## Cd3 Mg2 S3 Se2 in Cm, monoclinic
GGA-PBEsol results
longitudinal sound speed in the polycrystalline material: 4.284 km s⁻¹
shear sound speed (polycrystalline): 1.982 km s⁻¹
Debye temperature (elastic): 227.0 K

## Ge1 In1 S3 in C2/m, monoclinic, under biaxial strain of -2% in the (001) plane
HSE06+D3(BJ) results
calculated direct band gap: 2.103 eV